{"formula": "α-cristobalite SiO2(101) surface with 4.9 single silanol groups per nm²", "case": "C atom (in a molecule with no bond to the surface; bonded to 3 H and C; one of 4 alike) of intact adsorbed SiH2(NEt2)2, adsorbate coverage of 0.61 per nm²", "xc": "r2SCAN ΔSCF on r2SCAN+rVV10 geometries", "remark": "its lab check passed, but had no case like this", "C 1s XPS binding energy referred to the vacuum level of the surface before adsorption and calibrated to a single measured peak [eV]": 290.58}
{"formula": "Ru(0001), with a full layer of H in fcc hollows", "case": "C atom (in C8H25MoN4; bonded to 3 H and N; one of 8 alike) of reacted Mo(NMe2)4 (turned into C8H25MoN4 (with H from the slab, on Ru)), coverage 0.99 per nm²", "xc": "r2SCAN ΔSCF on r2SCAN+rVV10 geometries", "remark": "its lab check passed, but had no case like this; other products may be lower", "Fermi-referenced C 1s XPS binding energy calibrated to a single measured peak [eV]": 285.59}